Computed values

Q: What does HSE06-D3//r²SCAN+rVV10 give for CH4 on bare beta-Si3N4(0001) (coverage 0.67 per nm², reacted: split into CH3 (on Si) and H (on N), 1 C-H bond opened) (remark: not checked against measurements; the surface is metastable, as it has a lower form; other products may be lower)?
A: The reactive adsorption energy from the gas (negative if exothermic) is -1.95 eV.

Q: What does ωB97M-V//r²SCAN+rVV10 give for SiH3 on partially silylated alpha-cristobalite SiO2(101) with 2.4 OSiMe3 and 2.4 OH per nm² (coverage 0.61 per nm², reacted: split into SiCH5 (with CH3 from the surface, unbound) and H (on Si), 1 Si-H bond opened) (remark: not checked against measurements; one of several forms of this termination; other products may be lower)?
A: The reactive adsorption energy from the gas (negative if exothermic) is -0.25 eV.

Q: What does ωB97M-V//r²SCAN+rVV10 give for the HCOOH/monoclinic HfO2(-111) adsorption system, bare surface (coverage 0.76 per nm², reacted: split into CHO2 (on Hf) and H (on O), 1 O-H bond opened) (remark: other products may be lower)?
A: The reactive adsorption energy from the gas (negative if exothermic) is -3.00 eV.

Task: estimate the r²SCAN+rVV10 result for AlMe3 adsorbed on bare tetragonal SrTiO3(001), TiO2-ended (coverage 0.83 per nm², reacted: split into AlCH3 (on O and Sr) and 2 × CH3 (on Ti), 2 Al-C bonds opened) (remark: not checked against measurements; the real surface's reconstruction is left out; counts from the monomer, though the vapour can be largely dimers; other products may be lower).
Answer: reactive adsorption energy from the gas (negative if exothermic) -3.32 eV

Task: estimate the HSE06-D3//r²SCAN+rVV10 result for F2 adsorbed on Si(100)-(2×1) with one OH and one H per dimer, all OH on the same side of the row (coverage 0.85 per nm², reacted: split into 2 × F (on Si), 1 F-F bond opened) (remark: not checked against measurements).
Answer: reactive adsorption energy from the gas (negative if exothermic) -7.97 eV

Task: estimate the RPBE result for HI adsorbed on the clean NiAl(110) surface (coverage 1.08 per nm², reacted: split into I (on Al and Ni) and H (on Ni), 1 I-H bond opened) (remark: the same calculation in r2SCAN+rVV10 missed its lab check; other products may be lower).
Answer: reactive adsorption energy from the gas (negative if exothermic) -1.34 eV

Task: estimate the vdW-DF2 result for H2O2 adsorbed on bare TiN(111), ending in Ti (coverage 1.08 per nm², reacted: split into 2 × OH (on Ti), 1 O-O bond opened) (remark: the same calculation in r2SCAN+rVV10 missed its lab check; the program warned about an electronic state; may include a change of the slab's magnetic state).
Answer: reactive adsorption energy from the gas (negative if exothermic) -8.90 eV

Task: estimate the HSE06-D3//r²SCAN+rVV10 result for HCl on the bare (111) surface of bixbyite In2O3 (coverage 0.56 per nm², reacted: split into Cl (on In) and H (on O), 1 Cl-H bond opened) (remark: not checked against measurements; other products may be lower).
Answer: reactive adsorption energy from the gas (negative if exothermic) -2.80 eV

Q: What does ωB97M-V//r²SCAN+rVV10 give for MoO2Cl2 on an initially clean (100) surface of Si0.5Ge0.5 with tilted (buckled) dimers in a p(2×2) arrangement (coverage 0.82 per nm², reacted: split into MoO2Cl (on Ge and Si) and Cl (on Si), 1 Mo-Cl bond opened) (remark: the same calculation in r2SCAN+rVV10 missed its lab check; one random arrangement of the alloy; other products may be lower)?
A: The reactive adsorption energy from the gas (negative if exothermic) is -3.30 eV.

Q: What does r²SCAN+rVV10 give for W(110) with adsorbed SiH4 and no other surface species or termination layer (coverage 0.88 per nm², reacted: split into SiH3 (on W) and H (on W), 1 Si-H bond opened) (remark: this method missed its lab check; other products may be lower)?
A: The reactive adsorption energy from the gas (negative if exothermic) is -3.58 eV.

Q: What does r²SCAN+rVV10 give for HCOOH adsorbate on a bare α-Al2O3(0001) slab (coverage 0.73 per nm², reacted: split into CHO2 (on Al) and H (on O), 1 O-H bond opened) (remark: other products may be lower)?
A: The reactive adsorption energy from the gas (negative if exothermic) is -2.42 eV.

Task: estimate the r²SCAN+rVV10 result for SiHMe3 adsorbed on fluorinated β-Ga2O3(010), with 2.9 terminal F and 8.7 bridging F per nm² (coverage 0.73 per nm², reacted: split into SiC3H9 (on F) and H (on Ga), 1 Si-H bond opened) (remark: not checked against measurements; the surface is metastable, as it has a lower form; other products may be lower).
Answer: reactive adsorption energy from the gas (negative if exothermic) -2.00 eV

Q: What does vdW-DF2 give for Me2AlCl on bare RuO2(110) (coverage 0.85 per nm², reacted: split into AlCH3Cl (on O and Ru) and CH3 (on O), 1 Al-C bond opened) (remark: the same calculation in r2SCAN+rVV10 missed its lab check; counts from the monomer, though the vapour can be largely dimers; other products may be lower)?
A: The reactive adsorption energy from the gas (negative if exothermic) is -3.56 eV.

Q: What does HSE06-D3//r²SCAN+rVV10 give for InMe3 adsorbed on fluorinated monoclinic ZrO2(-111), with 18.0 F per nm² (coverage 0.75 per nm², reacted: split into InC2H6 (on F) and CH3 (on Zr), 1 In-C bond opened) (remark: not checked against measurements; the surface is metastable, as it has a lower form; other products may be lower)?
A: The reactive adsorption energy from the gas (negative if exothermic) is -1.48 eV.

Task: estimate the ωB97M-V//r²SCAN+rVV10 result for HF adsorbate on a fluorinated wurtzite-type ZnO(10-10) slab, 11.9 F atoms/nm² (coverage 0.75 per nm², reacted: split into F (on Zn) and H (on O), 1 F-H bond opened) (remark: not checked against measurements; the surface is metastable, as it has a lower form; other products may be lower).
Answer: reactive adsorption energy from the gas (negative if exothermic) -1.26 eV

Q: What does rev-vdW-DF2 give for GaEt3 adsorbed on bare RuAl(110) (coverage 1.00 per nm², reacted: split into GaC2H5 (on Al and Ru) and 2 × C2H5 (on Ru), 2 Ga-C bonds opened) (remark: the same calculation in r2SCAN+rVV10 missed its lab check; other products may be lower)?
A: The reactive adsorption energy from the gas (negative if exothermic) is -3.36 eV.

Task: estimate the rev-vdW-DF2//r²SCAN+rVV10 result for the N adatom on mixed NH2/NH3-terminated AlN(0001), 3:1 NH2:NH3 on the top Al atoms (coverage 1.00 per nm², reacted: N2H2 (with NH2 from the surface, on Al)) (remark: not checked against measurements; the slab has an unscreened polarization field; other products may be lower).
Answer: reactive adsorption energy from the gas (negative if exothermic) -2.78 eV

Task: estimate the vdW-DF2 result for Mo(110) with adsorbed SOCl2 and no other surface species or termination layer (coverage 0.89 per nm², reacted: split into S (on Mo), O (on Mo) and 2 × Cl (on Mo), 1 S-O and 2 S-Cl bonds opened) (remark: the same calculation in r2SCAN+rVV10 missed its lab check).
Answer: reactive adsorption energy from the gas (negative if exothermic) -10.36 eV

Q: What does HSE06-D3//r²SCAN+rVV10 give for AlCl3 adsorbed on the clean GaN(10-10) surface (coverage 1.01 per nm², reacted: split into AlCl2 (on Ga and N) and Cl (on Ga), 1 Al-Cl bond opened) (remark: not checked against measurements; counts from the monomer, though the vapour can be largely dimers; other products may be lower)?
A: The reactive adsorption energy from the gas (negative if exothermic) is -3.84 eV.

Task: estimate the vdW-DF2 result for Co(0001) with adsorbed MoO2Cl2 and no other surface species or termination layer (coverage 1.19 per nm², reacted: split into MoO2Cl (on Co) and Cl (on Co), 1 Mo-Cl bond opened) (remark: the same calculation in r2SCAN+rVV10 missed its lab check; other products may be lower).
Answer: reactive adsorption energy from the gas (negative if exothermic) -1.54 eV

Q: What does RPBE-D3//r²SCAN+rVV10 give for CF2 adsorbed on the clean La2O3(0001) surface of the hexagonal phase (coverage 0.83 per nm², reacted: split into CO (with O from the surface, on La) and 2 × F (on La), 2 C-F bonds opened) (remark: not checked against measurements; other products may be lower)?
A: The reactive adsorption energy from the gas (negative if exothermic) is -4.10 eV.

Q: What does r²SCAN+rVV10 give for AlMe3 adsorbed on bare NiSi(010), in the setting Pnma, whose b is the shortest axis (coverage 0.89 per nm², reacted: split into AlC2H6 (on Ni and Si) and CH3 (on Si), 1 Al-C and 1 C-H bonds opened and 1 Al-H bond formed) (remark: not checked against measurements; the thin slab distorts; counts from the monomer, though the vapour can be largely dimers; the surface is metastable, as it has a lower form; other products may be lower)?
A: The reactive adsorption energy from the gas (negative if exothermic) is -2.96 eV.

Task: estimate the RPBE-D3//r²SCAN+rVV10 result for HF adsorbed on the bare a-InGaZnO4 surface (a = amorphous) (coverage 0.86 per nm², reacted: split into F (on In and Zn) and H (on O), 1 F-H bond opened) (remark: not checked against measurements; one small patch, and a learned potential made the glass; other products may be lower).
Answer: reactive adsorption energy from the gas (negative if exothermic) -1.14 eV

Task: estimate the r²SCAN+rVV10 result for trimethylgallium adsorbed on an adsorbate-free Ni(111) surface (coverage 1.20 per nm², reacted: split into GaCH3 (on Ni) and 2 × CH3 (on Ni), 2 Ga-C bonds opened) (remark: this method missed its lab check).
Answer: reactive adsorption energy from the gas (negative if exothermic) -2.73 eV

Q: What does ωB97M-V//r²SCAN+rVV10 give for HBr on the bare (110) surface of rutile TiO2 (coverage 0.87 per nm², reacted: split into Br (on Ti) and H (on O), 1 Br-H bond opened) (remark: not checked against measurements; depends on the slab's thickness)?
A: The reactive adsorption energy from the gas (negative if exothermic) is -1.60 eV.

Task: estimate the r²SCAN+rVV10 result for Ru(EtCp)2 adsorbed on bare θ-TaN(0001), ending in Ta (coverage 1.12 per nm², reacted: split into RuC14H17 (on Ta) and H (on Ta), 1 Ru-C, 1 C-C and 1 C-H bonds opened and 1 Ru-C bond formed) (remark: this method missed its lab check; the surface is metastable, as it has a lower form; other products may be lower).
Answer: reactive adsorption energy from the gas (negative if exothermic) -5.20 eV

Q: What does rev-vdW-DF2//r²SCAN+rVV10 give for XeF2 adsorbed on Ge(100)-(2×1), with one Cl on each dimer atom (coverage 0.78 per nm², reacted: split into Xe (unbound) and 2 × F (on Ge), 2 Xe-F bonds opened) (remark: not checked against measurements; other products may be lower)?
A: The reactive adsorption energy from the gas (negative if exothermic) is -4.62 eV.

Task: estimate the RPBE-D3//r²SCAN+rVV10 result for ClF3 on the bare (110) surface of rutile SnO2 (coverage 0.78 per nm², reacted: split into FCl (on O) and 2 × F (on Sn), 2 Cl-F bonds opened) (remark: not checked against measurements; depends on the slab's thickness; other products may be lower).
Answer: reactive adsorption energy from the gas (negative if exothermic) -3.54 eV

Q: What does vdW-DF2 give for HI/(2×2)-O/Ir(111) with a quarter monolayer of fcc-site O (coverage 0.98 per nm², reacted: split into I (on Ir) and H (on O), 1 I-H bond opened) (remark: not checked against measurements; other products may be lower)?
A: The reactive adsorption energy from the gas (negative if exothermic) is -1.21 eV.

Task: estimate the rev-vdW-DF2 result for Ti(0001) with adsorbed NH2 and no other surface species or termination layer (coverage 0.84 per nm², reacted: split into NH (on Ti) and H (on Ti), 1 N-H bond opened) (remark: the same calculation in r2SCAN+rVV10 missed its lab check; the program warned about an electronic state; other products may be lower).
Answer: reactive adsorption energy from the gas (negative if exothermic) -6.14 eV

Task: estimate the vdW-DF2 result for PH3 on bare beta-Mo2N(001) (coverage 0.69 per nm², reacted: split into PH (on Mo) and 2 × H (on Mo), 2 P-H bonds opened) (remark: the same calculation in r2SCAN+rVV10 missed its lab check; the surface is metastable, as it has a lower form; other products may be lower).
Answer: reactive adsorption energy from the gas (negative if exothermic) -1.88 eV

Task: estimate the rev-vdW-DF2 result for Ru(0001) with adsorbed H2S and no other surface species or termination layer (coverage 0.99 per nm², reacted: split into S (on Ru) and 2 × H (on Ru), 2 S-H bonds opened) (remark: the same calculation in r2SCAN+rVV10 missed its lab check; other products may be lower).
Answer: reactive adsorption energy from the gas (negative if exothermic) -3.81 eV